{"compound": "SnY6P2S3", "space_group": "#2", "system": "neutral S on the P site, 36-atom simulation cell", "method": "r2SCAN", "density of states within about 0.4 eV of the Fermi level [states/eV per atom]": 0.309}
{"compound": "SnInAg8Au2", "space_group": "#2", "method": "BLYP", "density of states within about 0.4 eV of the Fermi level [states/eV per atom]": 0.280}
{"compound": "Mg2BiN", "space_group": "R-3m", "system": "neutral Bi interstitial, 28-atom cell", "method": "PBEsol", "density of states within about 0.4 eV of the Fermi level [states/eV per atom]": 0.122}
{"compound": "ordered W0.75Mo0.25Ru3", "space_group": "#25", "system": "neutral W on the Ru site (site 2 of 8), 32-atom simulation cell", "method": "rev-vdW-DF2", "density of states within about 0.4 eV of the Fermi level [states/eV per atom]": 0.941}
{"compound": "GaTi4C2", "space_group": "#63", "system": "neutral Ga on the C site, 42-atom simulation cell", "method": "HSEsol", "density of states within about 0.4 eV of the Fermi level [states/eV per atom]": 0.367}
{"compound": "Ru7B3", "space_group": "P63mc", "method": "r2SCAN", "density of states within about 0.4 eV of the Fermi level [states/eV per atom]": 0.818}
{"compound": "Al5Co2", "space_group": "#194", "method": "r²SCAN+rVV10", "density of states within about 0.4 eV of the Fermi level [states/eV per atom]": 0.256}
{"compound": "HfAl3", "space_group": "Fmmm", "method": "r2SCAN", "density of states within about 0.4 eV of the Fermi level [states/eV per atom]": 0.323}
{"compound": "FrAgF5", "space_group": "C2/m", "system": "neutral Cu interstitial, 28-atom cell", "method": "HSE06", "density of states within about 0.4 eV of the Fermi level [states/eV per atom]": 0.127}
{"compound": "Sn2FeZr6", "space_group": "#189", "method": "r²SCAN-L", "density of states within about 0.4 eV of the Fermi level [states/eV per atom]": 1.056}
{"compound": "AuSrAs", "space_group": "#187", "system": "neutral As on the Au site, 24-atom simulation cell", "method": "SCAN", "density of states within about 0.4 eV of the Fermi level [states/eV per atom]": 0.204}
{"compound": "Sc2IrCu", "space_group": "P4/mmm", "system": "neutral Ir-on-Cu antisite, 32-atom cell", "method": "HSE06", "density of states within about 0.4 eV of the Fermi level [states/eV per atom]": 0.430}
{"compound": "GeAs5", "space_group": "#12", "method": "r2SCAN", "density of states within about 0.4 eV of the Fermi level [states/eV per atom]": 0.397}
{"compound": "Ta2LaKO6", "space_group": "#225", "system": "F substitutional on O, 8.33% F doping", "method": "PBEsol", "density of states within about 0.4 eV of the Fermi level [states/eV per atom]": 0.266}
{"compound": "YPd6Sb4", "space_group": "P-6m2", "system": "Bi substituting for Sb (6-fold site), 1 in 12", "method": "LDA", "density of states within about 0.4 eV of the Fermi level [states/eV per atom]": 0.461}
{"compound": "GaFeRuMn", "space_group": "#160", "method": "r2SCAN", "density of states within about 0.4 eV of the Fermi level [states/eV per atom]": 0.782, "largest spin moment on one atom [μB]": 3.252}
{"compound": "SnPdLa", "space_group": "#157", "method": "PBEsol", "density of states within about 0.4 eV of the Fermi level [states/eV per atom]": 0.401}
{"compound": "Ru2YGeC", "space_group": "#63", "method": "AM05", "density of states within about 0.4 eV of the Fermi level [states/eV per atom]": 0.625}
{"compound": "AuRu2La5", "space_group": "#69", "method": "LDA", "density of states within about 0.4 eV of the Fermi level [states/eV per atom]": 0.938}
{"compound": "ordered Ta0.5Nb1.5Co3Cu", "space_group": "#8", "system": "neutral interstitial O atom, 36-atom simulation cell", "method": "HSE06", "density of states within about 0.4 eV of the Fermi level [states/eV per atom]": 0.590}
{"compound": "BiCoY6Sb", "space_group": "#174", "method": "PBEsol", "density of states within about 0.4 eV of the Fermi level [states/eV per atom]": 1.167, "energy of mixing from Y6CoBi2 and Y6CoSb2 in the P-62m structure [meV/atom]": -0.255}
{"compound": "HfIrCoAl", "space_group": "F-43m", "system": "neutral Ir vacancy, 32-atom cell", "method": "r2SCAN", "density of states within about 0.4 eV of the Fermi level [states/eV per atom]": 0.319, "spin polarisation near the Fermi level [%]": 47.78, "net spin moment of the cell [μB]": 5.058, "largest spin moment on one atom [μB]": 1.301}
{"compound": "V3S4", "space_group": "P63/m", "system": "P substituting for S (4-fold site), 1 in 16", "method": "OFR2", "density of states within about 0.4 eV of the Fermi level [states/eV per atom]": 0.577}
{"compound": "NbTeSe", "space_group": "#8", "method": "LDA", "density of states within about 0.4 eV of the Fermi level [states/eV per atom]": 0.759, "energy of mixing from NbSe2 and NbTe2 in the R3m structure [meV/atom]": 7.400}